Calculated properties

r²SCAN+rVV10 run on NaBi2TaO6 in R3, neutral Ta vacancy, 40-atom cell finished: M_tot per cell = 1 μ_B, largest local spin magnetic moment μ_spin = 0.052 μ_B
HSE06 run on MgAg2GeS4 in Pmn21, Sb substituting for Ge, 1 in 4 finished: M_tot per cell = 1 μ_B, largest local spin magnetic moment μ_spin = 0.196 μ_B
PBEsol run on rhombohedral Ge1 Si5 in R3, neutral Ge-site vacancy (V_{Ge}) (site 2 of 2), 48 atoms per supercell (remark: doubtful) finished: M_tot per cell = 0.210 μ_B, largest local spin magnetic moment μ_spin = 0.017 μ_B
AM05 run on rhombohedral Al1 Bi1 F6 in R-3, Hf on the Bi site (Hf_{Bi}), 1 in every 4 substituted finished: M_tot per cell = 1 μ_B, largest local spin magnetic moment μ_spin = 0.050 μ_B
r²SCAN run on orthorhombic Fe1 Si2 in Cmce, Br on the Fe site (Br_{Fe}) (site 1 of 2), dopant: Br, 4.17% finished: M_tot per cell = 1 μ_B, largest local spin magnetic moment μ_spin = 0.262 μ_B
LDA run on tetragonal Mn1 Se1 in I-4m2, Cu on the Mn site (Cu_{Mn}), 1 in every 16 substituted finished: M_tot per cell = 4 μ_B, largest local spin magnetic moment μ_spin = 4.527 μ_B
PBEsol+U run on MoO3-II in P21/m, Zn substituting for Mo, 25% Zn finished: M_tot per cell = 4 μ_B, largest local spin magnetic moment μ_spin = 1.345 μ_B
r²SCAN+D3(BJ) run on InTeH in P1, Zr substituting for In (site 2 of 2), 1 in 8 finished: M_tot per cell = 1 μ_B, largest local spin magnetic moment μ_spin = 0.432 μ_B
r²SCAN run on tetragonal Fr2 H4 Pt1 in I4/mmm, neutral H-site vacancy (V_{H}), 28 atoms per supercell finished: M_tot per cell = 1 μ_B, largest local spin magnetic moment μ_spin = 0.119 μ_B
LDA run on CaCu2GeS4 in I-42m, Cl substituting for S, 1 in 16 finished: M_tot per cell = 0.939 μ_B, largest local spin magnetic moment μ_spin = 0.282 μ_B
rMGGAC run on high-pressure δ-V2O5, N on the O site (N_{O}) (site 1 of 3), dopant: N, 10% finished: M_tot per cell = 1 μ_B, largest local spin magnetic moment μ_spin = 0.666 μ_B
r²SCAN run on post-perovskite MgGeO3 in Cmcm, Au substituting for Mg, 1 in 6 finished: M_tot per cell = 1 μ_B, largest local spin magnetic moment μ_spin = 0.526 μ_B
r²SCAN run on Cr1 Cu2 S4, neutral Cu antisite on the S site (Cu_{S}) in a sheet, 28 atoms per supercell finished: M_tot per cell = 1 μ_B, largest local spin magnetic moment μ_spin = 0.828 μ_B
PBEsol run on tetragonal Hf1 S2 in I41/amd, As on the S site (As_{S}), 1 in every 16 substituted (remark: doubtful) finished: M_tot per cell = 0.311 μ_B, largest local spin magnetic moment μ_spin = 0.090 μ_B
r²SCAN run on monoclinic Na1 O2 Y1 in C2/c, neutral Na-site vacancy (V_{Na}) (site 2 of 2), 32 atoms per supercell finished: M_tot per cell = 1 μ_B, largest local spin magnetic moment μ_spin = 0.187 μ_B
r²SCANh run on rhombohedral N2 Sc1 Y1 in R3m, neutral N self-interstitial (N_{i}), 48 atoms per supercell finished: M_tot per cell = 1 μ_B, largest local spin magnetic moment μ_spin = 0.238 μ_B
PBEsol run on orthorhombic Bi1 Ga1 Ir2 Nb2 in Fdd2, Fe on the Ir site (Fe_{Ir}), 1 in every 8 substituted (remark: doubtful) finished: M_tot per cell = 0.497 μ_B, largest local spin magnetic moment μ_spin = 0.343 μ_B
HSE06+D3(BJ) run on trigonal Hf1 S4 Se2 Zr2 in P-3m1, As on the Se site (As_{Se}), 1 in every 8 substituted (remark: doubtful) finished: M_tot per cell = 0.000 μ_B, largest local spin magnetic moment μ_spin = 0.000 μ_B
r²SCAN run on orthorhombic Mn1 O8 Sc2 Te1 in Cmmm, Se on the Te site (Se_{Te}), 1 in every 4 substituted finished: M_tot per cell = 12 μ_B, largest local spin magnetic moment μ_spin = 2.655 μ_B
r²SCAN run on rhombohedral Cl6 K1 Na2 Sb1 in R3, neutral K self-interstitial (K_{i}), 30 atoms per supercell finished: M_tot per cell = 0.993 μ_B, largest local spin magnetic moment μ_spin = 0.370 μ_B
r²SCAN+rVV10 run on monoclinic ordered Sn0.5Ge0.5O2 in C2/m, neutral Ge-site vacancy (V_{Ge}), 36 atoms per supercell finished: M_tot per cell = 4 μ_B, largest local spin magnetic moment μ_spin = 0.807 μ_B
LDA run on orthorhombic Cd1 S2 Se3 Zn4 in Imm2, F on the S site (F_{S}) (next to 4 Zn), 1 in every 6 substituted (remark: doubtful: the moment doesn't fit the electron count, so bands are partly filled on this k-mesh) finished: M_tot per cell = 0.875 μ_B, largest local spin magnetic moment μ_spin = 0.220 μ_B
PBEsol run on monoclinic Mg2 S1 Te3 Zn2 in Pm, neutral Mg-site vacancy (V_{Mg}) (next to 4 Te), 32 atoms per supercell (remark: doubtful: the moment doesn't fit the electron count, so bands are partly filled on this k-mesh) finished: M_tot per cell = 0.604 μ_B, largest local spin magnetic moment μ_spin = 0.088 μ_B
r²SCAN run on Mg2NiBr6 in C2/m, Te substituting for Br (next to 2 Mg and 1 Ni), 1 in 18 finished: M_tot per cell = 5 μ_B, largest local spin magnetic moment μ_spin = 1.553 μ_B
SCAN+rVV10 run on scheelite-type ScVO4 in I41/a, Nb substituting for Sc, 1 in 8 finished: M_tot per cell = 2 μ_B, largest local spin magnetic moment μ_spin = 0.911 μ_B
r²SCAN run on monoclinic As3 Ga6 In1 P4 in Cm, neutral As-site vacancy (V_{As}) (site 3 of 3), 42 atoms per supercell (remark: doubtful) finished: M_tot per cell = 1 μ_B, largest local spin magnetic moment μ_spin = 0.112 μ_B
HISS run on rhombohedral Cr2 Hf1 N4 Zr1 in R3m, W on the Cr site (W_{Cr}) (site 1 of 2), 1 in every 8 substituted finished: M_tot per cell = 16.21 μ_B, largest local spin magnetic moment μ_spin = 2.547 μ_B
MS1 run on monoclinic La2 Ni1 O6 Zn1 in C2/m, neutral Zn-site vacancy (V_{Zn}), 40 atoms per supercell finished: M_tot per cell = 2 μ_B, largest local spin magnetic moment μ_spin = 0.113 μ_B
r²SCAN run on cubic Ca2 H6 Li1 Tc1 in Fm-3m, neutral H-site vacancy (V_{H}), 40 atoms per supercell finished: M_tot per cell = 1 μ_B, largest local spin magnetic moment μ_spin = 0.096 μ_B
LDA+U run on rhombohedral Sb2 Sn1 Te4 in R-3m, Ti on the Sn site (Ti_{Sn}), 1 in every 4 substituted (remark: doubtful: the moment doesn't fit the electron count, so bands are partly filled on this k-mesh) finished: M_tot per cell = 1.597 μ_B, largest local spin magnetic moment μ_spin = 1.085 μ_B
HISS run on SrMoF6 in Fm-3m, Cl substituting for F, 1 in 24 finished: M_tot per cell = 8 μ_B, largest local spin magnetic moment μ_spin = 1.307 μ_B
vdW-DF-cx run on Ba2LaFeO6 in Fm-3m, neutral O interstitial, 30-atom cell (remark: not the ground state) finished: M_tot per cell = 9 μ_B, largest local spin magnetic moment μ_spin = 2.335 μ_B